Ti6Ni2N (C2/m), (100) surface, 15.1 Å film by HISS -> DOS within ~0.2 eV of E_F 0.481 states/eV per atom
Mn4RhCo3 (I4/mmm), (100) surface, 8.1 Å film by HSE06 -> DOS within ~0.2 eV of E_F 0.347 states/eV per atom, spin polarisation near the Fermi level -36.26 %, highest spin moment of any atom 4.034 μ_B
Y3AsS2(10-10) slab (#164), 10.2 Å thick layer by HSE06 -> DOS within ~0.2 eV of E_F 0.352 states/eV per atom
MgCu5(1 0 0) slab (#12), 15.5 Å thick layer by r²SCAN -> DOS within ~0.2 eV of E_F 0.289 states/eV per atom
UAsTe(1 0 0) slab (#129), 10.2 Å thick layer by PBEsol+SOC -> DOS within ~0.2 eV of E_F 1.974 states/eV per atom, highest spin moment of any atom 1.594 μ_B, largest absolute orbital contribution to an atom's magnetic moment 2.554 μ_B
Ti2PtAl3 (#65) by rMS-RPBEl -> DOS within ~0.2 eV of E_F 0.630 states/eV per atom
VOBr2 (vanadium oxydibromide) (#71) by LDA -> DOS within ~0.2 eV of E_F 0.518 states/eV per atom, average band velocity magnitude at E_F 1.359 10⁵ m/s, spin polarisation near the Fermi level 99.84 %, highest spin moment of any atom 1.197 μ_B
Sr2NiCu (#160) by BEEF-vdW -> DOS within ~0.2 eV of E_F 0.765 states/eV per atom, average band velocity magnitude at E_F 3.893 10⁵ m/s
TbNiAl2(0 0 1) slab (#63), 6.8 Å thick layer by PBEsol+U+SOC -> DOS within ~0.2 eV of E_F 0.808 states/eV per atom, highest spin moment of any atom 5.932 μ_B, largest absolute orbital contribution to an atom's magnetic moment 1.391 μ_B
MgPtPd4(1 0 0) slab (#65), 5.9 Å thick layer by r2SCAN+SOC -> DOS within ~0.2 eV of E_F 1.097 states/eV per atom
Ba6Mg2In(1 0 0) slab (#69), 6.1 Å thick layer by r²SCAN -> DOS within ~0.2 eV of E_F 1.007 states/eV per atom
BaSr2Au6 (P6/mmm), (10-10) surface, 7.1 Å film by GGA-PBEsol (remark: doubtful) -> DOS within ~0.2 eV of E_F 0.266 states/eV per atom
SrAg2Zn2 (P4/nmm), (100) surface, 4.5 Å film by GGA-PBEsol (remark: doubtful) -> DOS within ~0.2 eV of E_F 0.436 states/eV per atom
YbPt2B(11-20) slab (#180), 6.2 Å thick layer by HISS (remark: doubtful) -> DOS within ~0.2 eV of E_F 0.254 states/eV per atom
BaPdAlSi2(1 0 0) slab (#119), 8.6 Å thick layer by r²SCAN -> DOS within ~0.2 eV of E_F 0.375 states/eV per atom
Ca2Rh6B(1 1 1) slab (#225), 4.7 Å thick layer by r²SCAN -> DOS within ~0.2 eV of E_F 1.122 states/eV per atom
Zr2In (C2/m) by SOGGA -> DOS within ~0.2 eV of E_F 0.681 states/eV per atom
ScZrBi (P4/nmm) by SCAN+rVV10 -> DOS within ~0.2 eV of E_F 0.859 states/eV per atom
Ca2PdAu (Fm-3m), (110) surface, 10.0 Å film by HISS+SOC -> DOS within ~0.2 eV of E_F 0.339 states/eV per atom
Ti5NbCo6(0 1 0) slab (#71), 9.7 Å thick layer by N12 -> DOS within ~0.2 eV of E_F 0.953 states/eV per atom
Ta5W4Zn, (101) slab, approximately 13 Å thick, {510} in cubic notation, with niobium replacing the outermost tantalum by GGA-PBEsol -> DOS within ~0.2 eV of E_F 0.722 states/eV per atom
Mg2InN, (11-20) film, about 8 Å thick (on the ordered crystal's own axes) by r²SCAN (remark: doubtful) -> DOS within ~0.2 eV of E_F 0.249 states/eV per atom
Ti6C5, (110) slab, film thickness ~9 Å by r²SCAN -> DOS within ~0.2 eV of E_F 0.415 states/eV per atom
Pt3GeBi5, (10-10) film, about 11 Å thick (on the ordered crystal's own axes) by TASK -> DOS within ~0.2 eV of E_F 0.489 states/eV per atom
Ru2PtCuAl2 (P4/mmm), (110) surface, 8.5 Å film by r2SCAN+rVV10+SOC -> DOS within ~0.2 eV of E_F 0.879 states/eV per atom
Mn3CoSi(0 0 1) slab (#198), 9.0 Å thick layer by GGA-PBEsol (remark: doubtful: the cells may be in different spin or electronic states, so their differences needn't come from the stated change) -> DOS within ~0.2 eV of E_F 1.064 states/eV per atom, spin polarisation near the Fermi level -1.98 %
Sc4SiTe3(1 0 0) slab (#139), 8.5 Å thick layer by GGA-PBEsol -> DOS within ~0.2 eV of E_F 0.464 states/eV per atom
La3NTeSe(0 1 0) slab (#11), 4.2 Å thick layer by optB88-vdW -> DOS within ~0.2 eV of E_F 0.821 states/eV per atom
Y6PdBi2 (P-62m), (10-10) surface, 21.7 Å film by HSE06 -> DOS within ~0.2 eV of E_F 0.840 states/eV per atom
InAu3Sn(1 0 0) slab (#59), 3.7 Å thick layer by BLYP (remark: doubtful) -> DOS within ~0.2 eV of E_F 0.274 states/eV per atom
PrCuSb2(1 0 0) slab (#129), 4.3 Å thick layer by GGA-PBEsol -> DOS within ~0.2 eV of E_F 1.948 states/eV per atom, spin polarisation near the Fermi level 79.85 %, highest spin moment of any atom 2.157 μ_B
Zr3Ta2AlC2(11-20) slab (#156), 4.7 Å thick layer by MGGAC -> DOS within ~0.2 eV of E_F 0.755 states/eV per atom